{"compound": "La/Ta-codoped Hf0.5Zr0.5O2 in the antipolar Pbca phase, 3.12 cation% La and 3.12 cation% Ta", "system": "zero pressure, one Hf15Zr15LaTaO64 SQS", "method": "r2SCAN+rVV10", "V/N_cation [Å^3]": 33.53}
{"compound": "N-precovered Ru(0001) (5.9 N per nm²) with adsorbed RuCl2(CO)", "system": "slab cell with a surface area of 1.02 nm²", "method": "r2SCAN+rVV10//rev-vdW-DF2", "remark": "the same calculation in rev-vdW-DF2 missed its lab check on clean surfaces; the layer rearranges into a higher form than its reference, and a lower one may exist", "formation energy referenced to solid Ru and gas-phase CH4, H2O, HCl and H2 [eV]": 0.41}
{"compound": "aqueous cleavage of the Si-O bond of Si(OSiH3)(OH)2-OSiH3 (a cluster model of SiO2) by water (helped by NH4⁺)", "system": "plus 3 explicit H2O, etchant conc. 1 M, proceeding associatively", "method": "ωB97M-V/C-PCM//B3LYP-D4", "remark": "this method missed its lab check; the change with temperature is unreliable", "log10 of the reaction rate per bond in 1/s from the Eyring equation at 80 °C with 1 M etchant": -4.6}
{"compound": "bare tetragonal SrTiO3(001), TiO2-ended", "system": "etch step *TiF2 + HF(g) → *TiF2-F + H (on 1 O) (HF splitting its H-F bond; once the site has reacted with 2 HF), 1.21 nm² cell", "method": "RPBE//r2SCAN+rVV10", "remark": "not checked against measurements; the reference surface relaxed to a lower form", "adsorption energy before reaction (negative if bound) [eV]": -0.17}
{"compound": "amorphous Ta2O5 surface bearing 4.7 OH groups per nm²", "system": "reaction O-H* + Ru(EtCp)(dmpd) → O-Ru(dmpd)* + EtCpH (Ru(EtCp)(dmpd) = (2,4-dimethylpentadienyl)(ethylcyclopentadienyl)ruthenium), 1.27 nm² supercell, gas pressure 10 Pa", "method": "transition-state theory on ωB97M-V//r2SCAN+rVV10", "remark": "r2SCAN+rVV10 missed its lab check on sticking probabilities; one patch of a glass that a learned potential made; the product can fall back, so it assumes a further step that takes 1 s; the saddle may be that of another motion; the slab has a lower form; with estimated vibrations", "log10(net TOF / s⁻¹) at 150 °C, without competing reactions": -10.2, "log10(net TOF / s⁻¹) at 250 °C, without competing reactions": -8.9, "log10(net TOF / s⁻¹) at 350 °C, without competing reactions": -9.6, "log10(net TOF / s⁻¹) at 450 °C, without competing reactions": -9.4}
{"compound": "CoAl", "space_group": "Pm-3m", "system": "free-standing 2.96 nm thick (100) film, 21 atomic layers, both faces Al-terminated, 300 K, current along [010]", "method": "RPBE on rescaled PBEsol geometries", "remark": "not checked against measurements", "ballistic conductance per width G/W at -0.2 eV relative to the Fermi level [G₀/nm]": 16.7, "ballistic conductance per width G/W at -0.1 eV relative to the Fermi level [G₀/nm]": 17.2, "ballistic conductance per width G/W at +0.1 eV relative to the Fermi level [G₀/nm]": 23.4, "ballistic conductance per width G/W at +0.2 eV relative to the Fermi level [G₀/nm]": 31.7}
{"compound": "CH3CHCHC on Mo(110)", "method": "optB88-vdW//rev-vdW-DF2", "remark": "the same calculation in rev-vdW-DF2 missed its lab check", "ΔE_f [CH4(g)/H2(g) reference] [eV]": 2.50}
{"compound": "silver", "space_group": "Fm-3m", "system": "free-standing [111] NW (diameter 0.77 nm), 19 atoms per unit cell", "method": "r²SCAN", "remark": "not checked against measurements", "E − E_bulk per atom at 0 K [eV per atom]": 0.649, "excess energy normalized by the nominal surface area at 0 K [J/m^2]": 1.15}
{"compound": "B1-MgO/B1-BeO (001) superlattice", "system": "1 and 1 cation planes in turn, stress-free, space group P21, pseudocubic axes a ≤ b, single domain at 0 K and fixed strain", "method": "LDA", "remark": "not checked against measurements; the rock-salt cell is probably only metastable; r2SCAN+rVV10 misses the rise in permittivity seen in real (Be,Mg)O films", "smallest principal component of the static permittivity tensor": 6.82, "middle eigenvalue of the static dielectric tensor": 8.05, "static dielectric constant ε_s (largest principal component)": 8.20}
{"compound": "IGZO", "space_group": "P2/m", "system": "Zn on the Ga site paired with Zn-site Mg (ZnGa–MgZn), Ga and Zn ordered in rows, charge -1, atom: O with 1 Ga at 1.85 Å, 1 Mg at 1.94 Å and 2 Zn at 1.95 to 2.34 Å, 1.9 Å from the defect", "method": "PBEsol ΔSCF on r2SCAN geometries", "remark": "such values missed their lab check", "O 1s core-level shift relative to the same site in the perfect crystal [eV]": -0.95, "O 1s BE shift referenced to the mean over O sites in the pristine host [eV]": -0.85}
{"compound": "the gas-phase ion-pair formation e⁻ + Bi(SH)3 → Bi(SH)2⁺ + SH⁻ + e⁻", "method": "CCSD(T)//ωB97X-D3(BJ)", "remark": "not checked against measurements", "thermodynamic threshold energy at 0 K [eV]": 7.30}
{"compound": "α-quartz SiO2(0001) with 9.7 F per nm² and adsorbed NH3", "system": "intact molecule, surface coverage 0.70 nm^-2", "method": "ωB97M-V//r2SCAN+rVV10", "remark": "not checked against measurements", "adsorption energy, defined as E(adsorbate/surface) − E(surface) − E(free adsorbate) [eV]": -0.63}
{"compound": "wurtzite-structure (B4) CoO(0001) with 5.7 bridging OH per nm², standing in for the native oxide of cobalt", "system": "reaction O-H* + HfCl4 → O-HfCl3* + HCl at a full inhibitor layer of butanethiol (bound by BuSH + OH* → C4H9S* + H2O; 5.7 per nm²), less one molecule per cell,, in-plane cell area 1.40 nm²", "method": "optB88-vdW//r2SCAN+rVV10", "remark": "not checked against measurements; from a constrained structure, not a true saddle; the top may be a constrained point on the way into the layer; this method nearly closes the oxide's gap", "apparent barrier (transition state vs. separated reactants) [eV]": 0.09, "ΔE‡ shift of the TS level by the inhibitor (inhibited − uninhibited, best site on each) [eV]": 2.36}
{"compound": "clean TiN(100)", "system": "RuO4 adsorbed on a full inhibitor layer of ethanethiol (bound by EtSH → C2H5S* + ½ H2; 5.0 per nm²), less one molecule per cell,, 1.78 nm² supercell, gas pressure 10 Pa", "method": "transition-state theory on optB88-vdW//r2SCAN+rVV10", "remark": "not checked against measurements; with estimated vibrations", "log10(equilibrium coverage) of the molecularly adsorbed species at 250 °C, as a fraction of sites and with reactions neglected": 0.0}
{"compound": "third TS in the Si-O bond-breaking reaction between HF2⁻(aq) and the SiO2 model cluster SiF3-OSiH3", "system": "3 further explicit waters, etchant at 1 mol/L, associative path; at this point: H transfer", "method": "B3LYP-D4/C-PCM", "length of the Si–O bond to the leaving group [Å]": 1.844, "imag. freq. (abs. value) [1/cm]": 525}
{"compound": "polar o-HfO2 with 12.5% of the cations replaced by In and 3.12% of the O sites left vacant as compensation", "system": "cell relaxed to zero stress, single Hf28In4O62 SQS, all units switched together via the tetragonal structure", "method": "r2SCAN+rVV10", "remark": "the tetragonal structure is no minimum here, so the path may pass by others", "transition-state cell volume normalized per cation site [Å^3]": 33.32, "theoretical energy band gap (at the transition state) [eV]": 4.25}
{"compound": "EtSH adsorbed on hydroxylated monoclinic HfO2(001), with 7.6 bridging OH per nm²", "system": "intact molecule, surface coverage 0.95 nm^-2", "method": "HSE06-D3//r2SCAN+rVV10", "remark": "not checked against measurements", "adsorption energy, defined as E(adsorbate/surface) − E(surface) − E(free adsorbate) [eV]": -0.97}
{"compound": "isolated system of one neutral chlorine atom and one neutral gold atom", "system": "lowest electronic state found, classical scattering, repulsive part of the potential, vs. center-of-mass energy", "method": "scalar-relativistic CCSD(T)", "remark": "not checked against measurements; less sure, as one determinant describes the pair poorly", "momentum-transfer cross section at 1000 eV [Å²]": 1.46}
{"compound": "amorphous 2:1:1 indium-gallium-zinc oxide", "system": "O atom (bonded to 3 In; 3.09 Å from the defect) at interstitial H (charge -1; as a hydroxyl; nearest metals In at 2.8 Å, In at 2.8 Å, In at 2.9 Å, In at 3.0 Å and In at 3.1 Å)", "method": "HSE06 on r2SCAN geometries", "remark": "such values missed their lab check; a learned potential made the glass; it may ionize in a larger cell; metals trap two of the electrons, and in HSE06 such forms are almost never as stable as charge +1; includes a lasting rearrangement of the glass", "¹⁷O quadrupole coupling constant (C_Q) [MHz]": 4.23}
{"compound": "bixbyite indium oxide", "system": "In-site Mn (MnIn), charge +1, spin 3/2, on the In site with 6 O at a mean 2.18 Å, about S6 symmetry, nucleus: Mn with 6 O at 1.96 Å, part of the defect and with the most spin", "method": "HSE", "remark": "transition-metal guests' couplings missed their lab check; the orbital term is left out, and may be large", "isotropic hyperfine constant a of ⁵⁵Mn [MHz]": -120, "⁵⁵Mn dipolar HFC constant (A∥ − A_iso)/2 [MHz]": 6.67}
{"compound": "near-interfacial V_O defect with one F atom added, a-Al2O3 on a-InGaZnO4", "system": "a-InGaZnO4 side of interface 1, d = 2.4 Å", "method": "HISS", "remark": "one site in one model; a nearby site is lower; a lower state of another sort isn't counted; a lower structure may be missing; not checked against measurements", "passivation energy with respect to molecular F2 for E_F at midgap of amorphous InGaZnO4 (exothermic < 0) [eV]": -3.77, "ΔE of the reaction defect + HF → passivated defect + 1/2 H2 at E_F = midgap of amorphous InGaZnO4 (ΔE < 0 exothermic) [eV]": -0.73}
{"compound": "hexagonal gallium nitride", "system": "H interstitial defect paired with Ga-site Li (H_i–Li_Ga), charge -1, C3v symmetry, local vibrational mode: the 2nd highest of 6, a bend or wag of H across its bond to N, 2-fold degenerate", "method": "PBEsol at r2SCAN's lattice", "harmonic vibrational wavenumber [1/cm]": 802}
{"compound": "the reaction CH3OH* → CH3O* + H* on Ni(111)", "method": "harmonic transition-state theory on RPBE//rev-vdW-DF2", "log10(k_f/s⁻¹) at 200 °C": 3.8, "log10(k_f/s⁻¹) at 300 °C": 5.4, "log10(k_f/s⁻¹) at 400 °C": 6.6, "log10 of the backward rate constant in site⁻¹ s⁻¹ at 300 °C and unit coverages": 3.0, "log10 of the reaction probability per gas-surface collision at 300 °C": -10.9}
{"compound": "ZB gallium arsenide", "system": "Ti interstitial defect (Ti_i)", "method": "HSE", "remark": "a lower state may be missing; spin-orbit coupling matters here, and is left out; less sure for a partly filled d or f shell; this method missed its lab check", "double donor level (+2/+1) above E_v [eV]": 0.56, "double donor level (+2/+1) below E_c [eV]": 0.80}